At the HSE06 hybrid DFT level, LaY5C3Se3 (space group Cm, #8) shows an energy of mixing from Y2CSe and La2CSe in the R-3m structure of 18.31 meV/atom.